compound & symmetry & system & functional & remark & result \\
\hline
Mo2TeSe3 & - & 2D sheet & PBEsol & - & ΔE_mix vs. isostructural 2D MoTe2 and 2D MoSe2 -18.35 meV atom⁻¹ \\
TaW3Si8 & Fmmm & neutral vacant W site (site 1 of 2), 24-atom cell, from the pure elements & PET-OMAD-S (machine-learned potential) & - & E_f 4.21 eV \\
W3Mo2 & Fmmm & (010) facet, 4.4 Å film & RPBE & - & density of electronic states g(E) within roughly 0.2 eV on either side of the Fermi level 1.039 states/eV per atom \\
La2Au3Sb & Pmm2 & neutral Sb vacancy, under +1% of biaxial strain in the (001) plane (on the ordered crystal's own axes), 24-atom cell, from the pure elements & PET-OMAD-S (machine-learned potential) & - & E_f 1.79 eV \\
rock-salt ZrN & Fm-3m & - & r²SCAN+rVV10 & - & density of electronic states g(E) within roughly 0.4 eV on either side of the Fermi level 0.311 states/eV per atom \\
Hf3ZrSe5Te3 & Pm & neutral Zr-on-Hf antisite defect (site 3 of 3), 24-atom cell & PBE+D3(BJ) & - & mean outward displacement of first-shell atoms from the defect site 0.019 Å; maximum atomic displacement in the host lattice 0.029 Å \\
MgHg3Zn2S6 & P3m1 & neutral Zn-on-Hg antisite defect (site 3 of 3), 36-atom cell & LDA & - & theoretical largest Eg near the Fermi energy 0.257 eV; theoretical HOMO-LUMO gap 0.257 eV \\
Ta2O5 & Cmmm & (100) surface, 7.7 Å film & HSE06@PBE & - & ionization energy 7.69 eV \\
LuNi2Ge2 & I4/mmm & (100) facet, 8.1 Å film & PBE & - & nearest-neighbor distance averaged over all atoms 2.448 Å; slab thickness between the outermost nuclei 6.703 Å; closest atom–atom distance 2.325 Å \\
Ge2STe & Cm & (010) facet, 10.0 Å film & PBEsol & - & nearest-neighbor distance averaged over all atoms 2.509 Å; slab thickness between the outermost nuclei 8.136 Å; closest atom–atom distance 2.285 Å \\
InAl4Sb5 & Imm2 & - & PBE & - & theoretical largest Eg near the Fermi energy 0.795 eV; theoretical HOMO-LUMO gap 0.795 eV \\
PtPdSe4 & P2_1/c & (010) facet, 11.8 Å film & r2SCAN & - & ionization energy 4.71 eV \\
In3GaTeSe3 & Cm & - & PBE+D3(BJ) & - & theoretical band-gap energy 0.31 eV \\
TaNbN2 & P-6m2 & neutral Ta-on-Nb antisite defect, 36-atom cell, from the pure elements & MACE-MPA-0 (machine-learned potential) & - & E_f -0.07 eV \\
sulvanite Cu3NbS4 & P-43m & Cl on the S site, 12.5% Cl & HSE06+D3(BJ) & doubtful & total magnetic moment per cell 1 μ_B; largest on-site spin moment 0.453 μ_B \\
MoSSe & P6_3mc & - & LDA & - & hole eff. mass (directional harmonic avg.) 0.773 m_e \\